Simulation summary

Formula & System & Method & Isotropic ¹³C hyperfine coupling a [MHz] & Axial ¹³C hyperfine coupling b (A∥ = a + 2b) [MHz] & Net spin on the atom (in its Voronoi cell) [electrons] & Net s spin on the atom (in its PAW sphere) [electrons] & Net p spin on the atom (in its PAW sphere) [electrons] \\
\hline
4H-SiC & nearest-neighbor C(i)–S(C) pair, 4H polytype, charge +1, spin 1/2, on the hexagonal site of C, about C1 symmetry, nucleus: C with 4 Si at 1.86 to 1.89 Å, 2.91 Å from the atom with the most spin & DFT-HSE06 & 22.3 & 2.66 & 0.025 & 0.003 & 0.013 \\